Computed values

Task: estimate the RPBE on r2SCAN geometries result for Rh interstitial migration in AlTi2C (P63/mmc) (remark: not checked against measurements).
Answer: barrier to migration parallel to the (001) plane 0.47 eV, Em (3D), upper bound 7.51 eV and transition-state solution energy of Rh, highest saddle, vs. elemental bulk Rh 0.33 eV

Task: estimate the PBEsol on r2SCAN geometries result for Mn diffusion by exchange with a vacancy in titanium monosilicide (TiSi) (Pnma) (substituting for Ti, with an Ti vacancy partner, cell setting b < c < a) (remark: not checked against measurements; activation energies built on it missed their lab check).
Answer: activation energy for migration in the [010] direction 3.18 eV, Em (3D), upper bound 3.67 eV and highest saddle-point energy for solute jumps, relative to the most stable solute–vacancy pair 2.25 eV

Q: What does RPBE on r2SCAN geometries give for Mg interstitial migration in niobium diboride (NbB2) (P6/mmm) (remark: not checked against measurements)?
A: The barrier to migration parallel to the (001) plane is 2.63 eV, the migration barrier in all three dimensions is 2.88 eV, the transition-state solution energy of Mg, highest saddle, vs. elemental bulk Mg is 12.07 eV, the ΔE (true interstitial − most stable form, on a host atom's site) is 2.24 eV and the direct interstitial hopping barrier (no intermediate substitutional configuration) is 0.39 eV.

Q: What does RPBE on r2SCAN geometries give for Ag migration by the vacancy mechanism in VN (P-6m2) (on N's site, paired with a vacancy of N) (remark: not checked against measurements; an upper bound; activation energies built on it missed their lab check)?
A: The barrier to migration parallel to the (001) plane is 3.02 eV, the Em (3D), upper bound is 3.44 eV and the highest saddle-point energy for solute jumps, relative to the most stable solute–vacancy pair is 1.23 eV.

Q: What does optB86b-vdW on r2SCAN geometries give for Mn diffusion by exchange with a vacancy in zirconium carbide (ZrC) (Fm-3m) (substitutional on the Zr site, paired with V_Zr) (remark: not checked against measurements; a lower path may be missing; activation energies built on it missed their lab check)?
A: The migration barrier in all three dimensions is 4.47 eV and the highest saddle-point energy for solute jumps, relative to the most stable solute–vacancy pair is 4.37 eV.

Q: What does RPBE on r2SCAN geometries give for Ta migration by the vacancy mechanism in IrO2 (P42/mnm) (on Ir's site, paired with a vacancy of Ir) (remark: not checked against measurements; a lower path may be missing; activation energies built on it missed their lab check)?
A: The activation energy for migration in the [001] direction is 4.84 eV, the Em (3D), upper bound is 4.87 eV and the highest saddle-point energy for solute jumps, relative to the most stable solute–vacancy pair is 3.25 eV.

Task: estimate the RPBE on r2SCAN geometries result for Sb interstitial migration in tantalum diboride (TaB2) (P6/mmm) (remark: not checked against measurements).
Answer: barrier to migration parallel to the (001) plane 1.92 eV, Em (3D), upper bound 4.59 eV and transition-state solution energy of Sb, highest saddle, vs. elemental bulk Sb 15.57 eV

Q: What does RPBE give for diffusion of the pair of substitutional Pt and a vacancy on Ni sites along the Σ5 (310)[001] symmetric tilt grain boundary in CsCl-type NiAl (remark: not checked against measurements; a path might leave an antisite behind; a lower path may exist)?
A: The migration barrier Em, [1-30] direction is 2.69 eV, the excess migration barrier over bulk for the easiest direction is -1.09 eV and the migration barrier in the easiest direction minus the bulk's, plus the segregation energy is -1.54 eV.

Task: estimate the optB86b-vdW on r2SCAN geometries result for K diffusion by exchange with a vacancy in ditungsten carbide (W2C) (P-31m) (substitutional on the W site, paired with V_W) (remark: not checked against measurements; activation energies built on it missed their lab check).
Answer: migration barrier in all three dimensions 4.62 eV and highest saddle-point energy for solute jumps, relative to the most stable solute–vacancy pair 4.62 eV

Q: What does DFT-HSE06 give for Fe interstitial migration in baddeleyite (zirconium dioxide) (path: the lowest for long-range travel along one line, charge +3) (remark: a change of spin could lower the barrier; not checked against measurements)?
A: The diffusion barrier is 3.06 eV.

Q: What does RPBE on r2SCAN geometries give for Si diffusion by exchange with a vacancy in AlOs (Pm-3m) (starting from an Si_Os–V_Os pair, whose minimum-energy arrangement puts Si on the Al sublattice) (remark: not checked against measurements; an upper bound; activation energies built on it missed their lab check)?
A: The migration barrier in all three dimensions is 2.39 eV and the highest saddle-point energy for solute jumps, relative to the most stable solute–vacancy pair is 1.53 eV.

Task: estimate the RPBE on r2SCAN geometries result for Na interstitial migration in AlTi2N (P63/mmc) (remark: not checked against measurements).
Answer: barrier to migration parallel to the (001) plane 0.24 eV, Em (3D), upper bound 6.29 eV and transition-state solution energy of Na, highest saddle, vs. elemental bulk Na 5.07 eV

Task: estimate the PBEsol on r2SCAN geometries result for Cd interstitial migration in hafnium nitride (HfN) (Fm-3m) (remark: not checked against measurements).
Answer: migration barrier in all three dimensions 2.64 eV, transition-state solution energy of Cd, highest saddle, vs. elemental bulk Cd 14.95 eV, ΔE (true interstitial − most stable form, on a host atom's site) 1.94 eV and direct interstitial hopping barrier (no intermediate substitutional configuration) 0.70 eV

Q: What does PBEsol on r2SCAN geometries give for Zn interstitial migration in trinickel silicide (Ni3Si) (Pm-3m) (remark: not checked against measurements)?
A: The barrier to migration parallel to the (001) plane is 0.71 eV, the migration barrier in all three dimensions is 1.28 eV, the transition-state solution energy of Zn, highest saddle, vs. elemental bulk Zn is 4.59 eV, the ΔE (true interstitial − most stable form, on a host atom's site) is 0.58 eV and the direct interstitial hopping barrier (no intermediate substitutional configuration) is 1.06 eV.

Q: What does RPBE give for diffusion of the interstitial Cu along the Σ5 (210)[001] symmetric tilt grain boundary in rock-salt ZrN (remark: not checked against measurements)?
A: The migration barrier Em, [001] direction is 0.77 eV, the migration barrier Em, [1-20] direction is 4.46 eV, the excess migration barrier over bulk for the easiest direction is 0.06 eV and the migration barrier in the easiest direction minus the bulk's, plus the segregation energy is -7.05 eV.

Task: estimate the PBEsol on r2SCAN geometries result for Ag diffusion by exchange with a vacancy in niobium monocarbide (NbC) (Fm-3m) (substitutional on the C site, paired with V_C) (remark: not checked against measurements; the ideal crystal is unstable in this method; activation energies built on it missed their lab check).
Answer: migration barrier in all three dimensions 3.10 eV and highest saddle-point energy for solute jumps, relative to the most stable solute–vacancy pair 2.96 eV

Q: What does DFT-r2SCAN give for Cu interstitial migration in tantalum nitride (TaN) (P-6m2) (remark: not checked against measurements; a lower path may be missing)?
A: The barrier to migration parallel to the (001) plane is 4.01 eV and the Em (3D), upper bound is 5.02 eV.

Q: What does DFT-r2SCAN give for Pd migration by the vacancy mechanism in Mo2C (Pbcn) (on Mo's site, paired with a vacancy of Mo, axes a < c < b) (remark: not checked against measurements; activation energies built on it missed their lab check)?
A: The activation energy for migration in the [001] direction is 2.84 eV, the upper bound on the migration barrier within the (010) plane is 2.95 eV, the Em (3D), upper bound is 2.96 eV and the highest saddle-point energy for solute jumps, relative to the most stable solute–vacancy pair is 1.94 eV.

Task: estimate the DFT-PBEsol result for diffusion of the pair of substitutional Mo and a vacancy on Ni sites in bulk MnP-type NiSi (remark: not checked against measurements).
Answer: migration barrier Em 2.11 eV

Q: What does DFT-r2SCAN give for diffusion of the pair of substitutional Si and a vacancy on Al sites in bulk CsCl-type RhAl (remark: not checked against measurements)?
A: The migration barrier Em is 2.35 eV.

Q: What does DFT-PBEsol give for diffusion of the As interstitial or interstitialcy along the Σ5 (210)[001] symmetric tilt grain boundary in diamond-cubic Si (charge 0) (remark: not checked against measurements; a filled level lies in the conduction band, so the defect's own charge may not be the cell's)?
A: The migration barrier Em, [001] direction is 0.48 eV, the excess migration barrier over bulk for the easiest direction is 0.24 eV and the migration barrier in the easiest direction minus the bulk's, plus the segregation energy is -1.22 eV.

Task: estimate the DFT-r2SCAN result for Ir diffusion by exchange with a vacancy in Al3Ni2 (P-3m1) (substitutional on the Al site, paired with V_Al) (remark: not checked against measurements; activation energies built on it missed their lab check).
Answer: barrier to migration parallel to the (001) plane 1.53 eV, Em (3D), upper bound 1.79 eV and highest saddle-point energy for solute jumps, relative to the most stable solute–vacancy pair 1.53 eV

Task: estimate the optB86b-vdW on r2SCAN geometries result for Pd interstitial migration in molybdenum mononitride (MoN) (Pnma) (a > c > b) (remark: not checked against measurements; the perfect host can distort, which makes this less sure).
Answer: activation energy for migration in the [010] direction 2.40 eV, migration barrier in all three dimensions 2.69 eV, transition-state solution energy of Pd, highest saddle, vs. elemental bulk Pd 9.99 eV, ΔE (true interstitial − most stable form, on a host atom's site) 1.09 eV and direct interstitial hopping barrier (no intermediate substitutional configuration) 1.89 eV

Q: What does RPBE give for diffusion of the pair of substitutional Cu and a vacancy on Al sites along the Σ5 (210)[001] symmetric tilt grain boundary in L12 Al3Sc (remark: not checked against measurements)?
A: The migration barrier Em, [001] direction is 0.73 eV, the migration barrier Em, [1-20] direction is 1.27 eV, the excess migration barrier over bulk for the easiest direction is -0.27 eV and the migration barrier in the easiest direction minus the bulk's, plus the segregation energy is -1.57 eV.